Computed values

With r²SCAN+rVV10 with HSE06 band edges, we obtain for P3̄m1 PtTe₂(0001) on Pnma SrGd₂O₄(001) (remark: this method failed a lab check: a barrier's change between two metals on one substrate; 4f levels left out) a Schottky barrier Φn of 2.96 eV and a Schottky barrier Φp of 2.13 eV.